DFT results

Calculations on GaInS<sub>3</sub> (Pnnm) with r²SCAN+rVV10 yield a shear elastic modulus of 18 GPa and a Young modulus of 47 GPa.
Calculations on BNi<sub>10</sub>Pd<sub>6</sub> (Im-3m) with r2SCAN yield a shear elastic modulus of 53 GPa and a Young modulus of 145 GPa.
With r2SCAN, we obtain for Ru2Ta3O10 (P42/mnm) a shear elastic modulus of 103 GPa and a Young modulus of 273 GPa.
With r2SCAN, we obtain for AgCaInTl (Pmma) a shear elastic modulus of 22 GPa and a Young modulus of 58 GPa.
Calculations on As<sub>2</sub>CsIr<sub>6</sub>Zn<sub>4</sub> (P4/mmm) with r2SCAN yield a shear elastic modulus of 47 GPa and a Young modulus of 119 GPa.
With r2SCAN, we obtain for Ir<sub>5</sub>MoPt<sub>3</sub> (R-3m) a shear elastic modulus of 133 GPa and a Young modulus of 353 GPa.
Calculations on BCuS<sub>2</sub> (Pna2<sub>1</sub>) with r2SCAN yield a shear elastic modulus of 71 GPa and a Young modulus of 178 GPa.
With r²SCAN+rVV10, we obtain for ZrSiSe (I4/mmm) a shear elastic modulus of 70 GPa and a Young modulus of 174 GPa.
Calculations on CuAl2VN4 (Pmn21) with r2SCAN yield a shear elastic modulus of 84 GPa and a Young modulus of 220 GPa.
Calculations on Cd<sub>3</sub>F<sub>4</sub>S (R-3m) with r²SCAN+rVV10 yield a shear elastic modulus of 36 GPa and a Young modulus of 97 GPa.
Calculations on CN<sub>2</sub>Re<sub>5</sub>Tc<sub>2</sub> (P-6m2) with r2SCAN yield a shear elastic modulus of 230 GPa and a Young modulus of 579 GPa.
Calculations on Ca<sub>6</sub>MgRh<sub>2</sub> (Immm) with r²SCAN+rVV10 yield a shear elastic modulus of 17 GPa and a Young modulus of 43 GPa.
With r²SCAN+rVV10, we obtain for F<sub>6</sub>HgPd (R-3) a shear elastic modulus of 13 GPa and a Young modulus of 35 GPa.
Calculations on FeN<sub>2</sub>W (P6<sub>3</sub>mc) with r2SCAN yield a shear elastic modulus of 109 GPa and a Young modulus of 289 GPa.
Calculations on H<sub>5</sub>NNa<sub>2</sub> (Cm) with r²SCAN+rVV10 yield a shear elastic modulus of 8 GPa and a Young modulus of 21 GPa.
Calculations on Co<sub>2</sub>CuGeHfInSnTa<sub>2</sub> (P3m1) with r2SCAN yield a shear elastic modulus of 89 GPa.